Calculations on As substituting for Si at the Σ9 (221)[1-10] symmetric tilt grain boundary in diamond-cubic Si (charge +1, one solute atom per 1.33 nm²) with HSE (remark: not checked against measurements; no finite-size charge correction) yield a solute binding energy at the most stable site relative to a substitutional site in bulk Si, negative if bound of -0.14 eV.